Computed values

formula	space group	system	method	remark	result
InGaZnO4 (amorphous, 6.9 surface OH per nm²)	-	surface Zn atom (bonded to 4 O; 2.6 Å below the adsorbate-free surface's top heavy atom) beside the adsorbed product of the step O-H* + O-Mg(C5H5)* → (O)2Mg* + CpH (earlier: MgCp2 binds at O-H and loses Cp as CpH), coverage 0.86 per nm²	r2SCAN on r2SCAN+rVV10 geometries	one small patch, and a learned potential made the glass; the surface is metastable, as it has a lower form; the product may have lower forms	Bader atomic charge q(Zn) in the electronic ground state 1.30 e; Zn Bader charge (core-hole state, incl. hole charge) 1.89 e
bare Ir(111) surface	-	Zn atom (in C2H5Zn; bonded to C, and to 3 Ir of the surface) of reacted ZnEt2 (split into C2H5Zn (on Ir) and C2H5 (on Ir)), coverage 0.98 per nm²	r2SCAN on r2SCAN+rVV10 geometries	other products may be lower	Bader atomic charge q(Zn) in the electronic ground state 0.62 e; Zn Bader charge (core-hole state, incl. hole charge) 1.00 e; extra electrons in the adsorbate's Bader volumes with the core hole relative to the ground state (overestimate of charge transfer) 0.67
isolated Zn atom on suspended pristine bilayer SiO2 (hexagonal)	-	where it lands	r2SCAN+rVV10	-	net Bader charge of Zn 0.04 e; Zn magnetic moment (Hirshfeld) 0.00 μB; total magnetic moment 0 μB; shortest Zn–O distance d_min 3.66 Å; shortest Zn–Si distance d_min 4.33 Å
Zn single atom on suspended monolayer h-BN containing a four-atom vacancy cluster (N + 3 nearest neighbours)	-	where it lands	r2SCAN+rVV10	-	net Bader charge of Zn 1.21 e; Zn magnetic moment (Hirshfeld) 0.08 μB; total magnetic moment 2 μB; shortest Zn–N distance d_min 1.96 Å
bare Rh(111) surface	-	Zn atom (in CH3Zn; bonded to C, and to 3 Rh of the surface) of reacted ZnMe2 (split into CH3Zn (on Rh) and CH3 (on Rh)), coverage 1.01 per nm²	r2SCAN on r2SCAN+rVV10 geometries	other products may be lower	Bader atomic charge q(Zn) in the electronic ground state 0.58 e; Zn Bader charge (core-hole state, incl. hole charge) 0.92 e; extra electrons in the adsorbate's Bader volumes with the core hole relative to the ground state (overestimate of charge transfer) 0.71
excess Zn atom dissolved in OSG (SiCOH) with 1 methyl : 3 Si	-	charge 0, mean over cells	DFT (r2SCAN)	the glass is a bond-switching model	QTAIM charge of Zn at the start of migration 0.07 e; initial-state total magnetic moment for migration 0 μB; shortest interatomic distance to Zn in the initial state of migration 3.01 Å; lattice strain energy of the amorphous network before the migration jump 0.01 eV
bare wurtzite ZnO(10-10)	-	surface Zn atom (bonded to O, and to 2 N of the adsorbate; 1.5 Å above the adsorbate-free surface's top heavy atom) beside the adsorbed product of the step Hf(NMe2)3* → Hf(NMe2)2* + NMe2* (earlier: Hf(NMe2)4 dissociates at its bond to NMe2), coverage 0.75 per nm²	r2SCAN on r2SCAN+rVV10 geometries	the product may have lower forms	Bader atomic charge q(Zn) in the electronic ground state 1.14 e; Zn Bader charge (core-hole state, incl. hole charge) 1.64 e
GaP	F-43m	zinc on a gallium site at an antiphase domain boundary lying on (110), after sliding sideways from the ideal structure, charge -1	r2SCAN (VASP)	-	Bader charge of Zn at the site nearest the fault plane 0.4 e; closest zinc–phosphorus contact at the position nearest the plane of the fault 2.332 Å; distance of the Zn atom from its nominal position when occupying the site nearest the fault plane 0.07 Å; zinc Bader net charge away from the fault (bulk-like site) 0.6 e; shortest Zn–P bond length far from the fault 2.346 Å; off-center displacement of Zn far from the fault 0.00 Å
interstitial Zn in amorphous TaN	-	relaxed from the largest voids, mean over sites	DFT (r2SCAN)	a learned potential made the glass	QTAIM charge of Zn at the equilibrium position 0.37 e; QTAIM atomic volume of Zn at the equilibrium position 12.7 Å^3; Zn magmom, relaxed site 0.0 μB; first-neighbour distance of the Zn atom at its local energy minimum 2.05 Å
isolated Zn atom dissolved in compacted a-SiO2	-	charge 0, mean over cells	DFT (r2SCAN)	the glass is a bond-switching model	Zn Bader charge, transition-state configuration of migration 0.17 e; total magnetic moment at the transition state of migration 0 μB; nearest-neighbour distance of Zn at the migration saddle point 2.37 Å; transition-state strain energy of the glass matrix for migration 0.65 eV
one extra Zn atom in 7% F fluorosilicate glass (SiOF)	-	charge +1, mean over cells' lowest sites	DFT (r2SCAN)	the glass is a bond-switching model	net Bader charge of Zn 0.85 e; total magnetic moment 1 μB
an extra Zn atom in amorphous LaAlO3	-	charge +2, mean over cells' lowest sites	DFT (r2SCAN)	a learned potential made the glass	net Bader charge of Zn 1.28 e; total magnetic moment 0 μB
Ag	Fm-3m	Zn_Ag at the (111) intrinsic stacking fault	r2SCAN (VASP)	-	Bader charge of Zn at the site nearest the fault plane 0.3 e; closest zinc–silver contact at the position nearest the plane of the fault 2.877 Å; distance of the Zn atom from its nominal position when occupying the site nearest the fault plane 0.00 Å; zinc Bader net charge away from the fault (bulk-like site) 0.3 e; shortest Zn–Ag bond length far from the fault 2.872 Å; off-center displacement of Zn far from the fault 0.00 Å
rutile SnO2	P42/mnm	Ta on Sn's site next to Zn on Sn's site, charge -1, atom: Zn with 6 O at 2.04 to 2.30 Å, part of the defect	DFT (r2SCAN)	-	ground-state q_Bader(Zn) 1.42 e
Si3N4(0001) (β phase, NH2: 6.0 nm⁻², NH: 6.0 nm⁻²)	-	Zn atom (bonded to 2 C, and to N of the surface) of intact adsorbed ZnMe2, coverage 0.67 per nm²	r2SCAN on r2SCAN+rVV10 geometries	-	Bader atomic charge q(Zn) in the electronic ground state 0.85 e; Zn Bader charge (core-hole state, incl. hole charge) 1.41 e; extra electrons in the adsorbate's Bader volumes with the core hole relative to the ground state (overestimate of charge transfer) 0.14
single Zn interstitial in borosilicate glass containing four B per 15 Si atoms	-	charge 0, mean over cells' lowest sites	DFT (r2SCAN)	the glass is a bond-switching model	net Bader charge of Zn 0.08 e; total magnetic moment 0 μB
one Zn atom on free-standing pristine monolayer 1H-MoSe2	-	where it lands	r2SCAN+rVV10	-	net Bader charge of Zn 0.07 e; Zn magnetic moment (Hirshfeld) 0.00 μB; total magnetic moment 0 μB; shortest Zn–Se distance d_min 3.33 Å
interstitial Zn in amorphous W2N	-	relaxed from the largest voids, mean over sites	DFT (r2SCAN)	a learned potential made the glass	Bader partial charge of zinc at the transition state of the lowest-activation-energy hop 0.52 e; atoms-in-molecules (AIM) volume of Zn at the saddle of the easiest diffusion jump 11.5 Å^3; on-site magnetic moment of zinc at the saddle point of the lowest-activation-energy hop 0.0 μB; nearest-neighbour distance of Zn at the saddle point of the lowest-barrier hop 2.02 Å
clean (110) surface of NiAl	-	Zn atom (in CH3Zn; bonded to C, and to 2 Ni and Al of the surface) of reacted ZnMe2 (split into CH3Zn (on Al and Ni) and CH3 (on Al and Ni)), coverage 1.08 per nm²	r2SCAN on r2SCAN+rVV10 geometries	other products may be lower	Bader atomic charge q(Zn) in the electronic ground state 0.40 e; Zn Bader charge (core-hole state, incl. hole charge) 0.59 e; extra electrons in the adsorbate's Bader volumes with the core hole relative to the ground state (overestimate of charge transfer) 0.84
an extra Zn atom in amorphous sp²-bonded BN	-	charge 0, mean over cells	DFT (r2SCAN)	the glass is a bond-switching model	QTAIM charge of Zn at the start of migration 0.81 e; initial-state total magnetic moment for migration 0 μB; shortest interatomic distance to Zn in the initial state of migration 1.94 Å; lattice strain energy of the amorphous network before the migration jump 1.22 eV
free-standing monolayer 1H-MoS2 with a 21.8°, S-S-bonded 5-7 tilt boundary and one adsorbed Zn atom	-	where it lands	r2SCAN+rVV10	-	net Bader charge of Zn 0.15 e; Zn magnetic moment (Hirshfeld) 0.00 μB; total magnetic moment 0 μB; shortest Zn–S distance d_min 3.12 Å
cubic In2O3	-	complex of a substitutional zinc impurity at the indium site and hydrogen at an interstitial site (Zn_In–H_i), charge 0, on the In site with 6 O at 2.13 to 2.23 Å, atom: Zn with 6 O at 2.06 to 2.38 Å, part of the defect	DFT (r2SCAN)	-	ground-state q_Bader(Zn) 1.35 e
substitutional zinc on an titanium site in a-Ti42C17N41	-	mean over sites	DFT (r2SCAN)	a learned potential made the glass	net Bader charge of Zn 1.02 e; atomic volume of Zn from Bader analysis 10.2 Å^3; local moment on the Zn atom 0.0 μB; d_NN of Zn 1.98 Å
one Zn atom on free-standing monolayer 1H-WS2 with one S vacancy in the upper face	-	where it lands from above	r2SCAN+rVV10	-	net Bader charge of Zn 0.33 e; Zn magnetic moment (Hirshfeld) 0.22 μB; total magnetic moment 2 μB; shortest Zn–W distance d_min 2.61 Å